Ge₃Sn₂SiN₈ (space group Pm, No. 6) by PBEsol -> crystallographic density D_x 5.296 g/cc, nearest-neighbor distance averaged over all atoms 1.835 Å, length of lattice vector a 8.171 Å, cell parameter along the b axis 3.154 Å, lattice parameter c 8.252 Å, lattice parameter β (conventional cell) 118.6 °
ScLa2FeO6 (space group R-3) by PBEsol (remark: not the ground state; doubtful) -> crystallographic density D_x 6.309 g/cc, nearest-neighbor distance averaged over all atoms 2.086 Å, length of lattice vector a 5.661 Å, lattice parameter c 13.50 Å
Ga3Al2PSb3As (space group Cm) by PBE -> crystallographic density D_x 4.573 g/cc, nearest-neighbor distance averaged over all atoms 2.516 Å, length of lattice vector a 21.93 Å, cell parameter along the b axis 4.229 Å, lattice parameter c 5.976 Å, lattice parameter β (conventional cell) 105.8 °
Na₃LiTa₄O₁₂ (space group R32, No. 155) by r2SCAN -> crystallographic density D_x 7.123 g/cc, nearest-neighbor distance averaged over all atoms 2.041 Å, length of lattice vector a 5.426 Å, lattice parameter c 27.20 Å, mean Li–neighbor distance (3 nearest neighbors) 2.154 Å, mean Na–neighbor distance (3 nearest neighbors) 2.318 Å
Sc3Al2GaN6 (space group C2/m) by PBEsol -> crystallographic density D_x 4.702 g/cc, nearest-neighbor distance averaged over all atoms 2.123 Å, length of lattice vector a 9.701 Å, cell parameter along the b axis 4.308 Å, lattice parameter c 6.119 Å, lattice parameter β (conventional cell) 108.9 °
Pb₂Si₄C₅Ge (space group Cm, No. 8) by r2SCAN (remark: doubtful: a reported test of magnetic order or of stability may not show what is said of it) -> crystallographic density D_x 5.185 g/cc, nearest-neighbor distance averaged over all atoms 1.967 Å, length of lattice vector a 21.14 Å, cell parameter along the b axis 3.120 Å, lattice parameter c 6.404 Å, lattice parameter β (conventional cell) 90.66 °
Mg2AgAu (space group Fm-3m) by PBEsol -> crystallographic density D_x 8.450 g/cc, nearest-neighbor distance averaged over all atoms 2.825 Å, length of lattice vector a 6.525 Å, mean Ag–neighbor distance (8 nearest neighbors) 2.825 Å, mean Au–neighbor distance (8 nearest neighbors) 2.825 Å
NiIr (space group P4/mmm) by PBE -> crystallographic density D_x 16.33 g/cc, nearest-neighbor distance averaged over all atoms 2.602 Å, mean Ir–neighbor distance (12 nearest neighbors) 2.624 Å, mean Ni–neighbor distance (12 nearest neighbors) 2.624 Å
Cs₂SrPbF₆ (space group Fm3̄m, No. 225) by PBE -> crystallographic density D_x 4.865 g/cc, nearest-neighbor distance averaged over all atoms 2.621 Å, length of lattice vector a 9.730 Å, mean Sr–neighbor distance (6 nearest neighbors) 2.411 Å, mean Pb–neighbor distance (6 nearest neighbors) 2.454 Å
Ag3In2 (space group R-3m) by r2SCAN -> crystallographic density D_x 9.303 g/cc, nearest-neighbor distance averaged over all atoms 2.843 Å, length of lattice vector a 4.831 Å, lattice parameter c 14.66 Å, mean Ag–neighbor distance (8 nearest neighbors) 2.940 Å
Cs6O2ICl (space group P-6m2) by PBE -> crystallographic density D_x 3.965 g/cc, nearest-neighbor distance averaged over all atoms 3.089 Å, length of lattice vector a 8.107 Å, lattice parameter c 7.296 Å, mean I–neighbor distance (12 nearest neighbors) 4.239 Å, mean Cl–neighbor distance (12 nearest neighbors) 4.237 Å
CdMg₄ZnSe₆ (space group P3m1, No. 156) by LDA -> crystallographic density D_x 4.150 g/cc, nearest-neighbor distance averaged over all atoms 2.514 Å, length of lattice vector a 4.135 Å, lattice parameter c 20.24 Å, mean Zn–neighbor distance (4 nearest neighbors) 2.472 Å, mean Mg–neighbor distance (4 nearest neighbors) 2.535 Å
NaLi3H4 (space group Pm-3m) by PBEsol -> crystallographic density D_x 1.030 g/cc, nearest-neighbor distance averaged over all atoms 2.128 Å, length of lattice vector a 4.256 Å, mean Li–neighbor distance (6 nearest neighbors) 2.128 Å, mean Na–neighbor distance (6 nearest neighbors) 2.128 Å
ordered Mg₀.₅Zn₀.₅O (space group P4/mmm, No. 123) by PBEsol -> crystallographic density D_x 5.283 g/cc, nearest-neighbor distance averaged over all atoms 2.119 Å, mean Zn–neighbor distance (6 nearest neighbors) 2.122 Å, mean Mg–neighbor distance (6 nearest neighbors) 2.122 Å
NbW₃S₃Se₄Te (space group Cm, No. 8) by r2SCAN+D3(BJ) -> crystallographic density D_x 7.984 g/cc, nearest-neighbor distance averaged over all atoms 2.479 Å, length of lattice vector a 26.43 Å, cell parameter along the b axis 3.321 Å, lattice parameter c 5.747 Å, lattice parameter β (conventional cell) 102.5 °
CdAlInTe₄ (space group I4̄, No. 82) by PBE -> crystallographic density D_x 5.151 g/cc, nearest-neighbor distance averaged over all atoms 2.719 Å, length of lattice vector a 6.279 Å, lattice parameter c 12.50 Å, mean In–neighbor distance (4 nearest neighbors) 2.854 Å, mean Al–neighbor distance (4 nearest neighbors) 2.660 Å
Pd₁₂InPb₃ (space group Im3̄m, No. 229) by LDA -> crystallographic density D_x 13.17 g/cc, nearest-neighbor distance averaged over all atoms 2.804 Å, length of lattice vector a 7.979 Å, mean In–neighbor distance (12 nearest neighbors) 2.800 Å, mean Pb–neighbor distance (12 nearest neighbors) 2.828 Å
NaLiTa₂O₆ (space group R3, No. 146) by r2SCAN -> crystallographic density D_x 6.753 g/cc, nearest-neighbor distance averaged over all atoms 1.978 Å, length of lattice vector a 5.284 Å, lattice parameter c 14.88 Å, mean Li–neighbor distance (6 nearest neighbors) 2.261 Å, mean Na–neighbor distance (6 nearest neighbors) 2.360 Å
In3Al2GaSe6 (space group Cm) by PBE+D3(BJ) -> crystallographic density D_x 5.478 g/cc, nearest-neighbor distance averaged over all atoms 2.564 Å, length of lattice vector a 11.40 Å, cell parameter along the b axis 3.944 Å, lattice parameter c 13.54 Å, lattice parameter β (conventional cell) 110.3 °
Ba3Mg2ZnB3O9F3 (space group R3) by PBE -> crystallographic density D_x 4.302 g/cc, nearest-neighbor distance averaged over all atoms 1.764 Å, length of lattice vector a 8.953 Å, lattice parameter c 12.67 Å, mean Zn–neighbor distance (5 nearest neighbors) 2.077 Å, mean Mg–neighbor distance (5 nearest neighbors) 2.019 Å
Nb₄Co₄SnPb₃ (space group P4̄3m, No. 215) by PBEsol -> crystallographic density D_x 10.59 g/cc, nearest-neighbor distance averaged over all atoms 2.569 Å, length of lattice vector a 5.956 Å, mean Sn–neighbor distance (4 nearest neighbors) 2.550 Å, mean Pb–neighbor distance (4 nearest neighbors) 2.589 Å
SnTi₃O₈ (space group P3m1, No. 156) by PBEsol -> crystallographic density D_x 2.130 g/cc, nearest-neighbor distance averaged over all atoms 1.808 Å, length of lattice vector a 5.992 Å, lattice parameter c 9.785 Å, mean Ti–neighbor distance (4 nearest neighbors) 1.806 Å
Bi₆Sb₂AsPO₈Cl₂ (space group P1, No. 1) by PBE -> crystallographic density D_x 7.707 g/cc, nearest-neighbor distance averaged over all atoms 2.351 Å, length of lattice vector a 6.683 Å, cell parameter along the b axis 7.761 Å, lattice parameter c 8.896 Å, mean P–neighbor distance (4 nearest neighbors) 2.916 Å
Ga₃Sc₂AlP₆ (space group P31m, No. 157) by PBEsol -> crystallographic density D_x 3.213 g/cc, nearest-neighbor distance averaged over all atoms 2.389 Å, length of lattice vector a 6.853 Å, lattice parameter c 6.506 Å, mean P–neighbor distance (4 nearest neighbors) 2.430 Å